r2SCAN+rVV10 run on tetragonal CsAgF3 (space group I4/mcm) finished: magnetic moment = 0.0 μB per atom
r2SCAN+rVV10 run on trigonal ArCr2CCl2 (space group P-3m1) finished: magnetic moment = 0.0 μB per atom
DFT-r2SCAN run on 6H-RbMgH3 finished: magnetic moment = 0.0 μB per atom
HSEsol run on orthorhombic CsAuTe (space group Pmma) finished: magnetic moment = 0.0 μB per atom
DFT-PBE run on monoclinic Ta4B2O13 (space group C2) finished: magnetic moment = 0.0 μB per atom
r2SCAN+U+rVV10 run on monoclinic Na2Fe3O6 (space group C2/m) finished: magnetic moment = 0.4 μB per atom
DFT-r2SCAN run on orthorhombic ZrAlB (space group Cmcm) finished: magnetic moment = 0.0 μB per atom
DFT-r2SCAN run on tetragonal Cu3SnS4 (space group I-42m) finished: magnetic moment = 0.0 μB per atom
DFT-PBE run on hexagonal YNi3Si2 (space group P6/mmm) finished: magnetic moment = 0.0 μB per atom
r2SCAN+rVV10 run on Sn4As3 (space group R-3m) finished: magnetic moment = 0.0 μB per atom
DFT-r2SCAN run on orthorhombic Ca2IrSi (space group Amm2) finished: magnetic moment = 0.0 μB per atom
r2SCAN+rVV10 run on RbBiCo2O5 (space group Cmc21) finished: magnetic moment = 0.0 μB per atom
DFT-r2SCAN run on triclinic Li5Mg3MoO8F (space group P1) finished: magnetic moment = 0.0 μB per atom
r2SCAN+U run on Ag2Cr2O7 (space group P-1) finished: magnetic moment = 0.0 μB per atom
DFT-r2SCAN run on orthorhombic Mg2MnH7 (space group Cmcm) finished: magnetic moment = 0.0 μB per atom
r2SCANh run on orthorhombic BaCaTh2O6 (space group Pmc21) finished: magnetic moment = 0.0 μB per atom
r2SCAN+U run on Li3MgNbO5 (space group C2/c) finished: magnetic moment = 0.0 μB per atom
r2SCAN+rVV10 run on monoclinic Tl3BS3 (space group P21/m) finished: magnetic moment = 0.0 μB per atom
DFT-r2SCAN run on rhombohedral TlGdS2 (space group R-3m) finished: magnetic moment = 0.0 μB per atom
DFT-r2SCAN run on Re4CoOs3 (space group Amm2) finished: magnetic moment = 0.0 μB per atom
optB86b-vdW run on monoclinic BaPbAu4S4 (space group C2) finished: magnetic moment = 0.0 μB per atom
DFT-r2SCAN run on rhombohedral KCrO2 (space group R3m) finished: magnetic moment = 0.0 μB per atom
r2SCAN+rVV10 run on orthorhombic Cs2Li3I5 (space group Immm) finished: magnetic moment = 0.0 μB per atom
DFT-r2SCAN run on orthorhombic Ta2VGeC (space group Cmcm) finished: magnetic moment = 0.0 μB per atom
DFT-r2SCAN run on Li4La3Ge4 (space group Immm) finished: magnetic moment = 0.0 μB per atom
DFT-PBE run on monoclinic Li3Si (space group Cm) finished: magnetic moment = 0.0 μB per atom
DFT-r2SCAN run on TlS (space group Pna21) finished: magnetic moment = 0.0 μB per atom
DFT-PBE run on L21 Au2ZrIn finished: magnetic moment = 0.0 μB per atom
DFT-r2SCAN run on orthorhombic SrSO4 (space group Cmcm) finished: magnetic moment = 0.0 μB per atom
r2SCAN+U run on tetragonal W2Cl6F (space group P42/mmc) finished: magnetic moment = 0.0 μB per atom
r2SCAN+U run on Na3Fe5O9 (space group P1) finished: magnetic moment = 0.0 μB per atom
DFT-PBE run on cubic BaCl (space group Fm-3m) finished: magnetic moment = 0.0 μB per atom